Simulation summary

Crystal	Symmetry	System	Functional	Remark	Result	experiment
MoS2Se2Ti	P3m1	-	PBE+D3(BJ)	-	density of states within about 0.4 eV of the Fermi level 0.273 states/eV per atom	-
FeNiPt2	Pmmm	-	PBEsol	-	lowest optical phonon at the zone centre (negative if imaginary) 85.72 cm⁻¹	-
Al5CoMoTi	P4/mmm	neutral aluminum vacancy (V(Al)) (next to 8 Al and 4 Mo), 32-atom cell	PBE	-	mean outward shift of the defect site's first shell of neighbours -0.040 Å; largest shift of a host atom 0.088 Å	-
GeRu2Si	P4/mmm	(110) surface plane, 4.2 Å film	PET-OMat-S (machine-learned potential)	-	surface energy 1.53 J/m2	-
Al10MoW	P312	gallium-for-aluminum substitution (Ga(Al)) (site 5 of 5), 1 in 30	PBEsol	-	density of states within about 0.4 eV of the Fermi level 0.189 states/eV per atom	-
corundum-type In2O3	R-3c	(0001) surface, 9.8 Å film	PBE0@PBE	-	electron affinity 4.58 eV	In2O3 (Ia-3): electron affinity 4.5 eV
β-zirconium monosilicide	-	-	PBE	doubtful: it includes the strain energy of another functional's geometry	energy of formation -0.95 eV/atom	ZrSi (phase not stated): formation enthalpy -159 kJ/mol
TaNbN2	Pmc21	(010) surface, 5.7 Å film	PBE	-	surface energy 1.62 J/m2	-
LiC	Immm	(010) surface, 21.7 Å film	HSE06@PBE	-	computed smallest direct gap 4.078 eV	-
trigonal selenium	P3121	phosphorus substitutional (P(Se)), 1 in 27	PBE	-	mean distance from the doped site to its 2 nearest neighbours 2.349 Å	-
MgSe2Zn	-	(11-20) slab, about 8 Å thick ({110} on the underlying cubic axes)	PBE	-	electron affinity 3.63 eV	-
CHf4N3	Pm-3m	sulfur-for-carbon substitution (S(C)), 1 in 4	PBEsol	-	substitution energy 1.26 eV	-